Calculated properties

[DFT-PBEsol] V2W [P-3m1]: C13 = 202.7 GPa, C33 = 310.9 GPa, C44 = 77.10 GPa, Poisson's ratio (Hill) = 0.382, polycrystalline longitudinal sound velocity = 5.285 km s⁻¹, transverse elastic wave velocity in the polycrystal = 2.311 km s⁻¹
[DFT-r2SCAN] MgFe4Rh5 [P4/mmm]: C13 = 131.7 GPa, C33 = 279.8 GPa, C44 = 115.0 GPa, largest single-site spin moment (m_max) = 3.477 μB, Poisson's ratio (Hill) = 0.278, polycrystalline longitudinal sound velocity = 5.863 km s⁻¹
[DFT-r2SCAN] Co2Al3 [I4/mmm]: C13 = 124.8 GPa, C33 = 202.9 GPa, C44 = 134.2 GPa, largest single-site spin moment (m_max) = 0.766 μB, Poisson's ratio (Hill) = 0.261, polycrystalline longitudinal sound velocity = 7.220 km s⁻¹
[DFT-PBEsol] FeCoPd4 [P4/mmm]: C13 = 167.5 GPa, C33 = 274.9 GPa, C44 = 111.9 GPa, largest single-site spin moment (m_max) = 2.987 μB, Poisson's ratio (Hill) = 0.316, polycrystalline longitudinal sound velocity = 5.330 km s⁻¹
[DFT-r2SCAN] Ta3V3SiGe2 [P-62m]: C13 = 139.7 GPa, C33 = 293.4 GPa, C44 = 141.0 GPa, largest single-site spin moment (m_max) = 1.293 μB, energy of mixing ΔE_mix (reference states: TaVGe and TaVSi, both in space group P-62m) = -11.11 meV/atom, Poisson's ratio (Hill) = 0.258
[DFT-PBEsol] Cd4HgSeTe4 [I-4]: C13 = 37.67 GPa, C33 = 54.70 GPa, C44 = 20.35 GPa, Poisson's ratio (Hill) = 0.351
[DFT-PBEsol] Sc2Co3Ga [P6_3/mmc] (remark: doubtful: it relaxed to a cell whose proportions differ from the given one's by over 8%): C13 = 102.8 GPa, C33 = 220.7 GPa, C44 = 43.13 GPa, largest single-site spin moment (m_max) = 0.122 μB, Poisson's ratio (Hill) = 0.320, polycrystalline longitudinal sound velocity = 5.829 km s⁻¹
[DFT-PBEsol] Ni2AgSi [P4/mmm]: C13 = 140.4 GPa, C33 = 218.1 GPa, C44 = 83.95 GPa, Poisson's ratio (Hill) = 0.334, polycrystalline longitudinal sound velocity = 5.507 km s⁻¹, transverse elastic wave velocity in the polycrystal = 2.749 km s⁻¹
[DFT-PBEsol] Ga2AlNP2 [I-4m2]: C13 = 79.35 GPa, C33 = 154.7 GPa, C44 = 67.55 GPa, Poisson's ratio (Hill) = 0.274, empirically estimated Vickers hardness = 8.462 GPa, polycrystalline longitudinal sound velocity = 6.747 km s⁻¹
[DFT-PBEsol] TaRh [P4/mmm]: C13 = 193.9 GPa, C33 = 426.4 GPa, C44 = 122.8 GPa, Poisson's ratio (Hill) = 0.340, polycrystalline longitudinal sound velocity = 5.021 km s⁻¹, transverse elastic wave velocity in the polycrystal = 2.472 km s⁻¹
[LDA+SOC] RhTeBr [P3m1]: C13 = 23.56 GPa, C33 = 26.82 GPa, C44 = 13.13 GPa, Poisson's ratio (Hill) = 0.288
[DFT-PBEsol] GaAl2P2As [I-4m2]: C13 = 60.04 GPa, C33 = 123.1 GPa, C44 = 57.77 GPa, Poisson's ratio (Hill) = 0.264, empirically estimated Vickers hardness = 6.857 GPa
[DFT-PBEsol] HgZn2S3 [P3m1]: C13 = 48.61 GPa, C33 = 132.1 GPa, C44 = 23.18 GPa, Poisson's ratio (Hill) = 0.337, polycrystalline longitudinal sound velocity = 4.325 km s⁻¹, transverse elastic wave velocity in the polycrystal = 2.146 km s⁻¹
[DFT-PBEsol] YMn2Ga4 [I4/mmm]: C13 = 38.85 GPa, C33 = 238.3 GPa, C44 = 39.50 GPa, largest single-site spin moment (m_max) = 2.325 μB, Poisson's ratio (Hill) = 0.262, polycrystalline longitudinal sound velocity = 4.937 km s⁻¹
[DFT-PBEsol] W4Mn [I4/m]: C13 = 208.1 GPa, C33 = 453.1 GPa, C44 = 125.6 GPa, largest single-site spin moment (m_max) = 1.370 μB, Poisson's ratio (Hill) = 0.312, polycrystalline longitudinal sound velocity = 5.091 km s⁻¹
[DFT-r2SCAN] La2FeGaC [P4/mmm]: C13 = 12.61 GPa, C33 = 126.2 GPa, C44 = 32.83 GPa, largest single-site spin moment (m_max) = 2.024 μB, Poisson's ratio (Hill) = 0.242, polycrystalline longitudinal sound velocity = 4.064 km s⁻¹